Computed values

Formula  Space group  Functional  Result
AlB2-type zirconium boride  -  BEEF-vdW  DOS near EF (about ±0.4 eV) 0.112 states/eV per atom
TaVMoRu  F-43m  DFT (PBEsol)  electrical resistivity at 300 K 18 uOhm cm